HSE06 on r2SCAN geometries run on amorphous InGaZnO4 with a low mass density of 5.53 g cm⁻³, H atom (neighbours Ga at 1.58 Å (which has 3 O); nearest O at 2.76 and 2.87 Å) at an O vacancy holding one H (charge -1; as H on metal; the missing O was bonded to 2 In and 1 Ga; nearest metals Ga at 2.0 Å, In at 2.6 Å, In at 2.9 Å, Ga at 2.9 Å and Zn at 3.3 Å) (remark: such values missed their lab check, which had only other elements; a learned potential made the glass; metals trap two of the electrons, and in HSE06 such forms are almost never as stable as charge +1) finished: C_Q (e²qQ/h) of ²H = 0.067 MHz, EFG asymmetry parameter η = 0.14